Simulation summary

When NpSi3 (P4/mmm, no. 123) (biaxial ε_∥ = +1.6%, (001) plane) is calculated with DFT-PBEsol, the a-axis length is 4.038 Å, the c lattice constant is 3.894 Å, the theoretical density is 8.401 g/cm³, the mean nearest-neighbour distance is 2.805 Å, the smallest first-neighbour distance of neptunium is 2.805 Å and the maximum first-shell Np–neighbour separation r_max is 2.856 Å.

We ran DFT-r2SCAN on Rh5Ge (C2/m) (at 9 GPa) and found that its a-axis length is 4.617 Å, its b is 8.032 Å, its c lattice constant is 4.591 Å, its theoretical density is 12.14 g/cm³, its mean nearest-neighbour distance is 2.646 Å and its smallest first-neighbour distance of germanium is 2.646 Å.

We ran DFT-PBEsol on MgZn3SSe3 (P3m1, no. 156) and found that its a-axis length is 3.976 Å, its c lattice constant is 13.14 Å, its theoretical density is 4.517 g/cm³ and its mean nearest-neighbour distance is 2.413 Å.

We ran DFT-PBEsol on a sheet of BiSbTe3 and found that its a-axis length is 4.289 Å, its b is 7.442 Å, its mean nearest-neighbour distance is 3.013 Å and its thickness excluding van der Waals radii is 7.442 Å.